{"formula": "WSi2C3", "sg": "Imm2", "case": "(010) face, 14.3 Å film", "xc": "HISS", "calculated E_gap [eV]": 0.00}
{"formula": "Fe3Ti3AsP2", "sg": "P-62m", "xc": "BLYP", "calculated E_gap [eV]": 0.00}
{"formula": "HgSe", "sg": "Pmmn", "case": "(001) surface, 19.2 Å film", "xc": "DFT-r2SCAN", "calculated E_gap [eV]": 0.00, "experiment": "bulk HgSe (F-43m): band gap 0.0 eV (zero-gap material)"}
{"formula": "Ni4Ru2WVSi10", "sg": "C2", "xc": "DFT-PBEsol", "calculated E_gap [eV]": 0.00}
{"formula": "TaTiSi", "sg": "P4/nmm", "case": "(100) face, 10.7 Å film", "xc": "PBEsol+DMFT", "calculated E_gap [eV]": 0.00}
{"formula": "ZnLi2SiSeSTe2", "sg": "P1", "xc": "WC", "calculated E_gap [eV]": 1.35}
{"formula": "Ta3WMo2", "sg": "Cmmm", "case": "(100) surface, 6.9 Å film", "xc": "HSEsol+SOC", "calculated E_gap [eV]": 0.00}
{"formula": "SnIn4Mg4", "sg": "I4/mmm", "case": "(001) face, 6.6 Å film", "xc": "HSEsol", "calculated E_gap [eV]": 0.00}
{"formula": "CuUSb2", "sg": "P4/nmm", "case": "(101) face, 11.7 Å film", "xc": "DFT-PBEsol", "calculated E_gap [eV]": 0.00}
{"formula": "RuTa2", "sg": "P4/mmm", "case": "(110) face, 9.0 Å film", "xc": "HISS+SOC", "calculated E_gap [eV]": 0.00}
{"formula": "LaRhGa", "case": "(10-10) film, about 12 Å thick (on the ordered crystal's own axes)", "xc": "rev-vdW-DF2", "calculated E_gap [eV]": 0.00}
{"formula": "Zn2Ni3Zr", "sg": "P-3m1", "case": "(10-10) face, 10.8 Å film", "xc": "AM05", "calculated E_gap [eV]": 0.00}
{"formula": "In3Mg4", "sg": "P63/m", "xc": "HISS", "calculated E_gap [eV]": 0.00}
{"formula": "CoMoVTi", "sg": "P4mm", "xc": "DFT-HSE06", "calculated E_gap [eV]": 0.00}
{"formula": "W6MoNb", "sg": "Pmmm", "xc": "HSE12s", "calculated E_gap [eV]": 0.00}
{"formula": "AlInBP3", "sg": "P3m1", "case": "(11-20) face, 3.7 Å film", "xc": "DFT-HSE06", "calculated E_gap [eV]": 2.23}